Simulation summary

We ran DFT-PBEsol on orthorhombic BaSrSn2O4 (Pmm2, No. 25) (remark: doubtful) and found that its electron effective mass is 0.84 m_0.